compound & symmetry & theory & result \\
\hline
monoclinic C$_{4}$H$_{5}$CoN$_{9}$ & P2$_{1}$/c, no. 14 & r²SCAN+rVV10 & DOS effective mass m$_{d}$* of the conduction band 20 m_e; effective DOS N$_{c}$ (T = 300 K) 2.3e+21 per cm³; ΔE to next CB (same spin) 0.00 eV; valence-band density-of-states effective mass 18 m_e; effective density of states in the valence band at room temperature 1.9e+21 per cm³; VB1–VB2 splitting in the spin channel of the VBM 0.00 eV \\
orthorhombic Bi$_{2}$ScNaK$_{2}$ & Ibam, no. 72 & r²SCAN+rVV10 & DOS effective mass m$_{d}$* of the conduction band 2.3 m_e; effective DOS N$_{c}$ (T = 300 K) 8.6e+19 per cm³; energy separation between the two lowest conduction bands 0.01 eV; hole effective mass 1.1 m_e; valence-band density-of-states effective mass 2.1 m_e; effective density of states in the valence band at room temperature 7.7e+19 per cm³ \\
CsSb2F11 & P21/c & r²SCAN & DOS effective mass m$_{d}$* of the conduction band 0.98 m_e; effective DOS N$_{c}$ (T = 300 K) 2.4e+19 per cm³; energy separation between the two lowest conduction bands 0.18 eV; valence-band density-of-states effective mass 32 m_e; effective density of states in the valence band at room temperature 4.6e+21 per cm³; splitting of the top two valence bands 0.00 eV \\
cubic HfOS & P2$_{1}$3, no. 198 & r²SCAN & DOS effective mass m$_{d}$* of the conduction band 4.3 m_e; effective DOS N$_{c}$ (T = 300 K) 2.2e+20 per cm³; energy separation between the two lowest conduction bands 0.00 eV; hole effective mass 1.3 m_e; valence-band density-of-states effective mass 2.5 m_e; effective density of states in the valence band at room temperature 9.8e+19 per cm³ \\